crystal & system & functional & remark & ΔE$_{ads}$ for the molecularly adsorbed state (negative = stable) [eV] \\
\hline
amorphous SiO2 with 4.1 OH per nm² & HfCl4 adsorbed on a full inhibitor layer of CF3COOH (bound by CF3COOH + OH* → C2O2F3* + H2O; 3.4 per nm²), less one molecule per cell,, 1.45 nm² cell & optB88-vdW//r²SCAN+rVV10 & not checked against measurements; one patch of a glass that a learned potential made; the slab has a lower form & -0.90 \\
NH$_{2}$/NH-terminated amorphous Si$_{3}$N$_{4}$ (4.3 NH$_{2}$/nm², 4.3 NH/nm²) & RuO4 adsorbed on a full inhibitor layer of benzenethiol (bound by PhSH + NH2* → C6H5S* + NH3; 3.4 per nm²), less one molecule per cell,, 1.16 nm² cell & rev-vdW-DF2//r²SCAN+rVV10 & not checked against measurements; one patch of a glass that a learned potential made; the slab has a lower form & -0.40 \\
W(110) (clean surface) & bis(diethylamino)silane adsorbed on a full inhibitor layer of (dimethylamino)trimethylsilane (bound by SiMe3(NMe2) → SiC5H14N* + ½ H2; 2.0 per nm²), 1.48 nm² cell & r²SCAN+rVV10 & not checked against measurements; it binds more strongly between the inhibitors & -0.64 \\